Q: What does HSEsol give for a (0 1 0) slab of Ag1 In1 Mg2 S4 (space group Cm, no. 8) (slab thickness = 4.1 Å)?
A: The VBM depth below vacuum is 6.62 eV.

Task: estimate the r2SCAN+rVV10 result for a (11-20) slab of Ge1 O6 Pb1 Te1 (space group P312, no. 149) (slab thickness = 5.1 Å).
Answer: VBM depth below vacuum 6.84 eV

Q: What does rVV10 give for a (11-20) slab of Hg1 I2 Mg1 (around 8 Å in thickness, indices relative to the ordered structure's axes, outermost I exchanged for Cl)?
A: The VBM depth below vacuum is 5.37 eV.

Q: What does HSE06 hybrid DFT give for a (0 0 1) slab of Br2 Cl4 Cs2 Zr1 (space group C2/m, no. 12) (slab thickness = 12.2 Å)?
A: The VBM depth below vacuum is 7.30 eV.

Q: What does rev-vdW-DF2 give for a 2D slab of S1 Se1 Zr1 (remark: doubtful)?
A: The VBM depth below vacuum is 5.90 eV.

Q: What does HSE06 hybrid DFT give for a (1 1 0) slab of O2 V1 (space group Cmcm, no. 63) (slab thickness = 14.0 Å)?
A: The VBM depth below vacuum is 5.02 eV.

Q: What does DFT (PBEsol) give for the (100) surface of Ga5NP4 (space group Imm2) (5.6 Å film)?
A: The VBM depth below vacuum is 5.34 eV.

Q: What does HSE06 hybrid DFT give for a (1 0 0) slab of tetragonal double perovskite Sr2ZnWO6 (slab thickness = 11.1 Å)?
A: The VBM depth below vacuum is 6.57 eV.

Task: estimate the DFT-LDA result for the (11-20) surface of CaAuAs (space group P63mc) (6.6 Å film).
Answer: VBM depth below vacuum 4.76 eV

Task: estimate the HSE06 hybrid DFT result for a (1 0 0) slab of H3 Na2 Rb1 (space group Immm, no. 71) (slab thickness = 7.6 Å).
Answer: VBM depth below vacuum 4.55 eV

Task: estimate the DFT-LDA result for a (11-20) slab of As2 Mg1 O6 (space group P-31m, no. 162) (slab thickness = 7.2 Å).
Answer: VBM depth below vacuum 7.80 eV

Q: What does TM give for the (11-20) surface of SrAuAs (space group P63/mmc) (4.5 Å film)?
A: The VBM depth below vacuum is 3.76 eV.

Q: What does r2SCAN+D3(BJ)-ATM give for a (0 1 0) slab of O4 Si1 Sr2 (space group Fddd, no. 70) (slab thickness = 7.6 Å)?
A: The VBM depth below vacuum is 5.12 eV.

Q: What does r2SCAN meta-GGA give for a (11-20) slab of Bi1 Br6 Cd1 Cs1 (space group P312, no. 149) (slab thickness = 14.5 Å)?
A: The VBM depth below vacuum is 7.05 eV.

Task: estimate the DFT-LDA result for a (1 0 0) slab of Mg2 O3 Zn1 (space group Cmc21, no. 36) (slab thickness = 9.8 Å).
Answer: VBM depth below vacuum 5.54 eV

Task: estimate the BLYP result for the (001) surface of Ca2WO5 (space group C2) (10.7 Å film).
Answer: VBM depth below vacuum 4.90 eV

Q: What does r2SCAN meta-GGA give for a (0 1 0) slab of As4 Ca5 P4 (space group C2/m, no. 12) (slab thickness = 6.0 Å)?
A: The VBM depth below vacuum is 3.41 eV.

Q: What does TASK give for a (0 0 1) slab of Na2 O3 Ti1 (space group C2/c, no. 15) (slab thickness = 10.0 Å)?
A: The VBM depth below vacuum is 5.10 eV.

Task: estimate the HSE06 hybrid DFT result for a (11-20) slab of As1 Cu1 Zn1 (space group P63mc, no. 186) (slab thickness = 4.1 Å).
Answer: VBM depth below vacuum 6.19 eV

Q: What does HSE06 hybrid DFT give for a (0 0 1) slab of Bi2 Ca1 O4 (space group C2/m, no. 12) (slab thickness = 12.2 Å)?
A: The VBM depth below vacuum is 6.27 eV.

Task: estimate the HLE17 result for the (100) surface of AgBiF4 (space group I41md) (11.5 Å film).
Answer: VBM depth below vacuum 7.90 eV

Q: What does r2SCAN meta-GGA give for a (11-20) slab of Al1 Cu1 F6 (space group R-3, no. 148) (slab thickness = 9.7 Å)?
A: The VBM depth below vacuum is 10.37 eV.

Task: estimate the HSE06 hybrid DFT result for the (010) surface of Cu2GeS3 (space group Imm2) (22.1 Å film).
Answer: VBM depth below vacuum 5.30 eV

Q: What does r2SCAN meta-GGA give for a (0 1 0) slab of Ge2 Si1 Sn3 (space group Cm, no. 8) (hydrogen-terminated film, 8.6 Å thick)?
A: The VBM depth below vacuum is 4.73 eV.